First-principles data

When an O atom (of a hydroxyl; neighbours Ga at 2.01 Å (which has 5 O), Zn at 2.01 Å (4 O), Zn at 2.10 Å (5 O); H at 0.971 Å; 0.97 Å from the defect) at interstitial H (charge +1; as a hydroxyl; nearest metals Ga at 2.4 Å, Zn at 2.4 Å, Zn at 2.5 Å, Zn at 2.8 Å and Ga at 2.9 Å) in amorphous InGaZnO4 is calculated with r2SCAN with half a core hole (remark: such values missed their lab check; a learned potential made the glass), the O K-edge XAS onset shift vs. the same atom in the defect-free structure is 2.10 eV and the O K-edge XAS spectral centroid relative to that of the same atom in the absence of the defect is 1.31 eV.